Computed values

cubic Co6Ti2B in No. 225 was studied in r2SCAN meta-GGA (remark: doubtful), where its volume equals 10.8 Å³/atom.
Within DFT-LDA, CaY2O4 in Cmcm is found to have a volume of 13.5 Å³/atom.
monoclinic GaNi8Sr4SiGe2 in No. 6 was studied in DFT (PBEsol), where its volume equals 18.6 Å³/atom.
Within HSE06 hybrid DFT, Li2HgSnS3Te in Cm is found to have a volume of 25.0 Å³/atom.